| Compound | Case | Theory | Remark | ⁹³Nb principal hyperfine coupling constant of smallest magnitude [MHz] | Principal component of A(⁹³Nb) with the second-largest absolute value [MHz] | Largest-magnitude principal value of the ⁹³Nb hyperfine tensor [MHz] | Core-polarisation (CP) term in the isotropic HFCC of niobium-93 [MHz] |
|---|---|---|---|---|---|---|---|
| baddeleyite-type hafnium dioxide | Si-Nb pair (SiHf–NbHf), charge 0, spin 1/2, about C1 symmetry, nucleus: Nb with 7 O at 2.01 to 2.27 Å, part of the defect and with the most spin | HSE06 | transition-metal guests' couplings missed their lab check; much of the isotropic part may be the PAW potential's error; the PAW potential put a test molecule's isotropic part far off; the orbital term is left out, and may be large | -142 | -162 | -467 | -49.0 |